{"formula": "AlSnTaO₆ (aluminum tin tantalum oxide)", "sg": "P321, trigonal", "xc": "r2SCAN+rVV10", "volumetric mass density [g/cm^3]": 7.36, "decomposition energy (negative if stable) [meV per atom]": 10}
{"formula": "La₂SnO₅ (lanthanum tin oxide)", "sg": "Pnma, orthorhombic", "xc": "r2SCAN+rVV10", "volumetric mass density [g/cm^3]": 6.10, "decomposition energy (negative if stable) [meV per atom]": 63, "cohesive energy per atom [eV per atom]": 6.36}
{"formula": "Ag₂ZnPtS₄ (silver zinc platinum sulfide)", "sg": "P1, triclinic", "xc": "r2SCAN+rVV10", "enthalpy of formation [eV per atom]": -0.40}
{"formula": "Al₂BiSb (aluminum bismuth antimonide)", "sg": "P4̄m2, tetragonal", "xc": "r2SCAN+rVV10", "enthalpy of formation [eV per atom]": -0.10}